Measurements on In0.5Al0.5N (alloy, wurtzite, P63mc) find an optical gap of 2.56 eV (film, sputtered on sapphire, degenerate n-type 10^20-10^21 cm-3, Burstein-Moss shifted). Calculations on the point defect Zn$_\text{In}$ (site 2 of 3) in ordered In$_{0.5}$Al$_{0.5}$N [P3m1] (11.1% Zn doping) with vdW-DF yield a calculated largest gap near E$_{F}$ of 0.897 eV and a calculated electronic gap between occupied and empty levels of 0.000 eV.